Calculations on CdHgGeSiP4 in I-4, no. 82 with DFT (PBEsol) (remark: doubtful) yield a conduction-band effective mass of 0.17 m₀.
Calculations on Mo3Se4Te2 in Cm with vdW-DF2 (remark: doubtful) yield a conduction-band effective mass of 0.94 m₀.
Calculations on BeZn2Te2Se in Cm with DFT (PBEsol) yield a conduction-band effective mass of 0.14 m₀.
With vdW-DF3-opt1, we obtain for MgCd3Se4 in P-43m, no. 215 a conduction-band effective mass of 0.09 m₀.
Calculations on Hf3S5Se in Cm with rev-vdW-DF2 (remark: doubtful) yield a conduction-band effective mass of 0.54 m₀.
With DFT-LDA, we obtain for Rb2PdBr4Cl2 in I4/mmm, no. 139 a conduction-band effective mass of 0.57 m₀.
Calculations on CsAuClF2 in C2/m, no. 12 with HSEsol (remark: doubtful) yield a conduction-band effective mass of 5.89 m₀.
Calculations on Sr4Ti2MoRuO12 in I4/mmm, no. 139 with DFT (PBEsol) yield a conduction-band effective mass of 0.58 m₀.
Calculations on Hg2Zn3Se4Te in R3m, no. 160 with HSE03 yield a conduction-band effective mass of 0.06 m₀.
Calculations on pyrite-type platinum diarsenide with TASK yield a conduction-band effective mass of 0.12 m₀.
Calculations on MgZn2HgSeTe3 in Pm, no. 6 with DFT-LDA yield a conduction-band effective mass of 0.07 m₀.
With r2SCAN+D4, we obtain for a free-standing 2D crystal of SbSeCl in R-3m, no. 166 (3-layer stack) a conduction-band effective mass of 0.20 m₀.
Calculations on bismuth metasilicate (Bi2SiO5) in Cmc2_1, no. 36 with DFT (PBEsol) (remark: doubtful) yield a conduction-band effective mass of 0.55 m₀.
Calculations on gallium tantalate (GaTaO4) in I4_1md, no. 109 with DFT (PBEsol) yield a conduction-band effective mass of 0.83 m₀.
Calculations on Zn2Hg3SeTe4 in C2, no. 5 with r2SCAN meta-GGA (remark: doubtful: the gap is so narrow that the bands may be inverted) yield a conduction-band effective mass of 0.03 m₀.
Calculations on AlBSb2 in I-42d with LAK yield a conduction-band effective mass of 0.42 m₀.
Calculations on GaAl4N5 in I-4, no. 82 with TASK (remark: doubtful) yield a conduction-band effective mass of 0.37 m₀.
With vdW-DF3-opt1, we obtain for MgZn2Se3 in I-4m2 a conduction-band effective mass of 0.12 m₀.
Calculations on In2Ga3PAs4 in Imm2, no. 44 with HSEsol yield a conduction-band effective mass of 0.05 m₀.
With TASK, we obtain for SrSbS2I in P21/m a conduction-band effective mass of 0.38 m₀.
With DFT-LDA, we obtain for Si11Ge in C2, no. 5 a conduction-band effective mass of 0.21 m₀.
Calculations on RbKPtTe2 in Imm2, no. 44 with HISS (remark: doubtful) yield a conduction-band effective mass of 0.40 m₀.
With DFT (PBEsol), we obtain for zinc silicon phosphide (ZnSiP2) in Fdd2, no. 43 a conduction-band effective mass of 0.34 m₀. Measurements on ZnSiP2 (I-42d) find an electron mass of 0.11 m_e (300 K, Hall effect).
Calculations on BiNO4 in Aem2, no. 39 with DFT-LDA yield a conduction-band effective mass of 0.75 m₀.
Calculations on BiSb3Se8 in P1 with r2SCAN+D3(BJ) yield a conduction-band effective mass of 0.22 m₀.
Calculations on a free-standing 2D crystal of TiSnPtS6 in R3, no. 146 (4-layer stack) with HSEsol yield a conduction-band effective mass of 0.95 m₀.
With TPSS, we obtain for BaPbSrCaTe4 in P2/m, no. 10 (remark: doubtful) a conduction-band effective mass of 0.27 m₀.
Calculations on AlGaTe2 in Cm with HSE06+D3(BJ) (remark: doubtful) yield a conduction-band effective mass of 0.25 m₀.
With DFT (PBEsol), we obtain for Ag2B2TeSe3 in P1 a conduction-band effective mass of 0.31 m₀.
Calculations on AlSiS3 in P-31m with BEEF-vdW yield a conduction-band effective mass of 0.46 m₀.
Calculations on PbAl2ZrO6 in P-3m1 with r2SCAN-L yield a conduction-band effective mass of 1.53 m₀.
Calculations on Cs2CdGeTe4 in I-42m, no. 121 with TM yield a conduction-band effective mass of 0.46 m₀.